DFT results

crystal  symmetry  system  lab value  functional  remark  result
YInHf2O7  C2  -  -  revTPSS  doubtful: it includes the strain energy of another functional's geometry  formation energy -3.0 eV/atom
monoclinic Br4 Mg1 Zn1  P2/m  -  -  HSE06+D3(BJ)  -  computed smallest direct gap 4.688 eV
cubic Pd1 Sb1 Se1  P213  neutral Pd-on-Se antisite, supercell of 24 atoms  -  PBEsol  -  density of states within about 0.4 eV of the Fermi level 0.427 states/eV per atom
β-Ge3N4  P63/m  (0001) surface, 7.7 Å film  -  PBE+D3(BJ)  -  electron affinity 4.9 eV
rhombohedral Fe1 Ga1 O6 Sb2  R3  -  -  HSEsol  -  computed widest gap near the Fermi level 2.854 eV; computed gap between filled and empty levels 2.854 eV; largest spin moment on one atom 4.181 μB
MoAsI  R3m  sheet, 1 layer  -  PBE+D3(BJ)  doubtful  ionization potential 5.6 eV
orthorhombic Hf1 O2 (100) surface  Pca21  slab thickness = 7.9 Å  -  PBE  -  ionization potential 7.1 eV
orthorhombic Al2 Ga1 N1 P2 (100) surface  Imm2  slab thickness = 7.2 Å  -  PBEsol  -  surface energy 1.0 J/m2
monoclinic Bi3 Sb1 Te6  Pm  -  -  r2SCAN  doubtful: it includes the strain energy of another functional's geometry  formation energy -0.2 eV/atom
Cu3 Sn1  -  slab model of the (0001) surface, thickness of about 9 Å, with substitution of the outermost Sn by Au  -  PW91  -  computed band gap 0.0 eV
Ag  Fm-3m  -  a = 4.07 Å  r2SCAN  -  lattice constant a 4.104 Å
MgCdTe2  I-42d  (110) surface, 6.9 Å film  -  optB88-vdW  doubtful: it includes the strain energy of another functional's geometry  surface energy 0.4 J/m2
CsI  Fm-3m  (001) surface, 11.4 Å film  bulk CsI (Pm-3m): band gap = 6.2 eV  PBEsol  -  computed smallest direct gap 3.946 eV
monoclinic Ge1 N4 Si2  Cc  -  -  HSE06@PBE  -  computed widest gap near the Fermi level 4.823 eV; computed gap between filled and empty levels 4.823 eV
rhombohedral Br1 Cl1 Tl2  R-3m  -  -  PBEsol  without LO-TO splitting  highest zone-center phonon 128 cm-1
ScInAlN3  Imm2  (010) surface, 8.9 Å film  -  LAK  doubtful: it includes the strain energy of another functional's geometry  surface energy 0.9 J/m2